Computed values

Ga3Al2As5 (C2) by HSEsol → static k value 11.5